Calculated properties

| Crystal | Symmetry | System | Method | Remark | Result |
|---|---|---|---|---|---|
| reaction of gaseous W(C6H6)2 with 4 SiH3Cl(g) to give solid WSi2, 2 SiCl2(g), 6 C2H2(g) and 6 H2(g) | - | - | ωB97M-V with measured sublimation enthalpies and rev-vdW-DF2's formation energy of the solid | this method missed its lab check | enthalpy change of the reaction at 298 K 11.65 eV |
| tetragonal perovskite PbTiO3 | - | Si_Ti center | DD-RSH-CAM | this charge state isn't settled | nearest-neighbour Si–O distance, charge state +2 1.62 Å; off-center distance of the Si dopant, charge state +2 0.02 Å; nearest-neighbour Si–O distance, charge state 0 1.62 Å; off-center distance of the Si dopant, charge state 0 0.04 Å |
| Ru(0001), with a quarter layer of O in hcp hollows (2×2) | - | F atom (bonded to Ta; one of 4 alike) of intact adsorbed TaF5, coverage 0.99 per nm² | r2SCAN on r2SCAN+rVV10 geometries | - | ground-state QTAIM charge of F -0.67 e; Bader charge on F in the core-hole state, including the charge of the hole 0.01 e; gain in QTAIM electron population of the adsorbate due to the core hole (exaggerates the charge transfer) 0.42; range of initial-state F 1s core-level shifts among like atoms (max − min) 0.35 eV |
| gas-phase DEA reaction SiH2BrI + e⁻ → SiH2Br + I⁻ | - | - | r2SCAN-D4//ωB97X-D3(BJ) | not checked against measurements | thermochemical reaction threshold ΔE(0 K) 0.02 eV |
| reaction 1/3 Al(C2H5)3(g) + IrCl(CO)3(g) → Ir(s) + 1/3 AlCl3(g) + 1/2 C2H4(g) + 1/2 C2H6(g) + 3 CO(g) | - | - | optB88-vdW//rev-vdW-DF2 | this method missed its lab check, putting depositions too far uphill | electronic energy change of the reaction, ΔE 0.99 eV; Gibbs reaction energy at 200 °C, all gases at 1 bar each -1.08 eV; Gibbs reaction energy at 300 °C, all gases at 1 bar each -1.48 eV; Gibbs reaction energy at 400 °C, all gases at 1 bar each -1.86 eV |
| clean W(110) | - | surface W atom (bonded to 10 W, and to Cl of the adsorbate; 0.1 Å above the adsorbate-free surface's top heavy atom) beside intact adsorbed HCl, coverage 0.88 per nm² | r2SCAN on r2SCAN+rVV10 geometries | at best metastable, as a reacted form is lower | ground-state QTAIM charge of W 0.08 e; Bader charge on W in the core-hole state, including the charge of the hole -0.48 e |
| the gas-phase dissociation W(CO)3(NH3)⁺ → W(CO)2(NH3)⁺ + CO | - | - | ωB97M-V//ωB97X-D3(BJ) | not checked against measurements; far from the other functionals | D(0 K) 1.99 eV |
| CO on clean GaN(10-10) | - | coverage 1.01 per nm², intact | r2SCAN+rVV10 | not checked against measurements | adsorption energy (negative if bound) -0.72 eV |
| trigonal Ta2N | #162 | O_i center, most stable site, O next to 6 Ta and 2 N | r²SCAN | rough, from a coarse k-mesh | V_rel 3.4 Å³ |
| unsupported (011) nanosheet comprising 8 cationic layers of orthorhombic Pca21-ZrO2 | - | polar axis c, with 1 HF taken up on each face per 38 Å² cell | r2SCAN+rVV10 | not checked against measurements; it may have no barrier to the lower form; only metastable | mean cation–anion bond length in cation layer 7 (numbered from the positively polarized face) 2.136 Å; mean cation–anion bond length in cation layer 8 (numbered from the positively polarized face) 2.094 Å |
| cubic LiCu2Si | #225 | r2SCAN structure | GGA-PBEsol | - | Sharvin conductance per unit area through the (001) plane 0.822 ×10¹⁵ S/m²; Sharvin conductance per unit area through the (110) plane 0.819 ×10¹⁵ S/m²; Sharvin conductance per unit area through the (111) plane 0.840 ×10¹⁵ S/m² |
| gaseous SiI2⁻ | - | doublet, anion of: diiodosilylene | ωB97X-D3(BJ) | - | zero-point energy E_ZP 0.041 eV |
| amorphous In-Ga-O with In:Ga = 1:1 | - | In atom (neighbours O at 2.14, 2.17, 2.18, 2.24, 2.27 and 2.37 Å; nearest metal Ga at 2.99 Å; 3.95 Å from the defect) at an O vacancy (charge +1; the missing O was bonded to 2 In and 1 Ga; nearest metals In at 2.1 Å, In at 2.3 Å, Ga at 3.3 Å, In at 3.4 Å and In at 3.6 Å) | r²SCAN | not checked against measurements; a learned potential made the glass; it may ionize in a larger cell; this method's Ga and In couplings were 30 to 70% too small in two measured radicals; the isotropic part lacks core polarization; this form is never the stable one in HSE06 | Fermi contact term for ¹¹⁵In 130 MHz; smallest-magnitude principal value of the ¹¹⁵In hyperfine tensor 129 MHz; ¹¹⁵In hyperfine interaction along the principal axis of second-strongest coupling 130 MHz; largest-magnitude eigenvalue of the In-115 hyperfine matrix 132 MHz |
| gaseous Ir(cyclo[CH2CH2CHCHCH2CHCHCH])(MeCp) | - | - | ωB97X-D3(BJ) | - | electric dipole moment 1.47 D |
| Al-terminated θ-CuAl2(110) with 16.0 O atoms per nm², deposited at random and annealed | - | mean of 2 samples, cut with its top layer 1.35 Å above the next (Al) layer, termination variant 1, 163 Å² surface cell | r²SCAN | - | average Al-O bonding distance, added atoms to substrate atoms 1.81 Å |
| reaction SiClOC(CH3)(CHC(CH3)(O))* → SiOC(CH3)(CHC(CH3)(O))* + Cl* on Ni/Si-terminated NiSi(010) (axes b < a < c) | - | - | rev-vdW-DF2 | not checked against measurements | reaction energy relative to isolated adsorbed species, without coadsorbate interactions 0.29 eV |
| wurtzite AlN containing 33.3 at.% scandium relative to total cations | - | (0001) film at 0% biaxial strain, one quasi-random Al32Sc16N48 cell, single domain | LDA | not checked against measurements | stiffness tensor element c11 311 GPa; stiffness tensor element c12 160 GPa; stiffness tensor element c13 142 GPa; stiffness tensor element c33 187 GPa; stiffness tensor element c44 103 GPa |
| monoclinic P21/c HfO2 with 3.12% cation-site Ba doping and 1.56% of O sites vacant for charge compensation | - | clamped to the polar phase's (111) plane at -1% biaxial strain, in its own lowest orientation, one quasi-random Hf31BaO63 cell | LDA | not checked against measurements | shortest axis of the pseudocubic unit cell 5.028 Å; intermediate pseudo-cubic cell parameter 5.104 Å; longest pseudocubic axis 5.318 Å |
| isolated Sb atom on substrate-free 1T-HfS2 single layer with a cross-layer S vacancy pair on nearest-neighbour top and bottom sites | - | where it lands | r2SCAN+rVV10 | this method missed its lab check | distance from the sheet's mid-plane 1.93 Å |
| atomic N adsorbed on α-cristobalite SiO2(101) with 4.9 F per nm² | - | coverage 0.61 per nm² | r2SCAN+rVV10 | not checked against measurements; at best metastable, as a reacted form is lower in r2SCAN+rVV10; a bond of the surface opens | adsorption energy (negative if bound) -0.20 eV; energy of adsorption from half an isolated N2 molecule 4.59 eV |
| baddeleyite-type HfO2 | - | Lu_Hf center, net spin 2 μB at charge +1 and 1 μB at charge 0 | HISS | the same atoms are lower as another defect; such values missed their lab check | effective phonon frequency ħΩ for charge state +1 in the +1/0 configuration coordinate diagram 27 meV; relaxation energy in charge state 0, from the equilibrium geometry of charge state +1 1.30 eV; S (q = 0, from the q = +1 geometry) 38; effective phonon frequency ħΩ for charge state 0 in the +1/0 configuration coordinate diagram 29 meV; emission bandwidth at 0 K for electron capture by a center of charge +1 0.51 eV |
| reaction Ti(N(CH3)2)(Cp)* → Ti(N(CH3)2)* + (Cp)* on Al-terminated Al3Ti(110) | - | - | rev-vdW-DF2 | this method missed its lab check; the program warned about an electronic state | energy barrier for the surface reaction from the adsorbed initial state 2.28 eV |
| InGaZnO4 | P2/m | Au on Ga's site, with its cations ordered, in its lowest form at each charge | HSE | the supercell may bias an open shell's anisotropy; not checked against measurements | min eig(P_ij), elastic dipole tensor, q = -1, E_F − E_VBM = 0 (positive for expansion) 7.3 eV; middle of the three eigenvalues of the elastic dipole P, charge state q = -1, Fermi level pinned at the VBM, P > 0 for expansion 12.4 eV; largest principal value of the elastic dipole tensor in charge state -1 with the Fermi level at the VBM (positive for lattice expansion) 17.8 eV |
| amorphous indium gallium zinc oxide with an atomic ratio of In:Ga:Zn = 4:2:3 | - | Zn atom (bonded to 4 O; 3.95 Å from the defect) at an O vacancy holding two H (charge +2; as one H on metal and a hydroxyl; the missing O was bonded to 2 In and 2 Ga; nearest metals Ga at 1.8 Å, Ga at 2.2 Å, In at 2.4 Å, In at 2.5 Å and Zn at 3.5 Å) | r²SCAN | such values missed their lab check; a learned potential made the glass | ⁶⁷Zn quadrupolar coupling constant C_Q 19.4 MHz; η (EFG) 0.50 |